Computed values

We ran ωB97M-V without VV10//ωB97X-D3(BJ) on gaseous Se(NH2)2 (name: diamidoselenium) and found that its total dipole moment is 2.55 D.
We ran ωB97X-D3(BJ) on gaseous Al(CH3CH(CH2)O)(CH3)2 and found that its permanent dipole moment is 1.06 D.
We ran PBE0-D3(BJ) on gaseous Ti(CF3)(OMe)3 and found that its permanent dipole moment is 4.77 D, its E$_{HOMO}$ is -7.85 eV, its calculated HOMO–LUMO gap is 6.57 eV, its zero point energy is 363.9 kJ/mol, its standard-state entropy at 298 K is 541 J/(mol K) and its harmonic frequency of the mode with the highest IR intensity is 1206 cm⁻¹.
When gaseous RuO4 (name: ruthenium tetroxide) is calculated with ωB97M-V without VV10//ωB97X-D3(BJ), the total dipole moment is 0.00 D and the orientationally averaged static electronic polarizability is 7.29 Å^3.
When gaseous RuH(C6H6)(NH2) is calculated with ωB97X-D3(BJ), the permanent dipole moment is 2.84 D.
We ran scalar-relativistic r2SCAN on a pair of neutral K and Nb atoms in vacuum (lowest electronic state found, positive when Nb carries the partial positive charge) and found that its dipole moment at R = 0.6 Å is 1.02 D, its dipole moment at R = 0.7 Å is 3.40 D, its dipole moment at R = 0.8 Å is 2.26 D, its dipole moment at R = 0.9 Å is 1.51 D, its dipole moment at R = 1 Å is 0.82 D and its dipole moment at R = 1.1 Å is 0.38 D.
When a pair of neutral K and Se atoms in vacuum (lowest electronic state found, positive when Se carries the partial positive charge) is calculated with scalar-relativistic r2SCAN, the dipole moment at R = 0.5 Å is -2.30 D, the dipole moment at R = 0.6 Å is -0.75 D, the dipole moment at R = 0.7 Å is -2.08 D, the dipole moment at R = 0.8 Å is -2.81 D, the dipole moment at R = 0.9 Å is -2.71 D and the dipole moment at R = 1 Å is -2.66 D.
We ran PBE0-D3(BJ) on gaseous BMe2(dmae) (dmae: 2-dimethylaminoethoxo) and found that its permanent dipole moment is 4.86 D, its E$_{HOMO}$ is -6.48 eV, its calculated HOMO–LUMO gap is 6.10 eV, its zero point energy is 592.0 kJ/mol, its standard-state entropy at 298 K is 412 J/(mol K) and its harmonic frequency of the mode with the highest IR intensity is 1168 cm⁻¹.